When NbCo2Al in P4/mmm, #123 is calculated with DFT-PBEsol, the density is 7.947 g/cm³, the mean distance to the nearest neighbour is 2.495 Å, the lattice constant a is 2.765 Å, the lattice constant c is 6.500 Å and the mean distance from the Co site to its 14 nearest neighbours is 2.708 Å.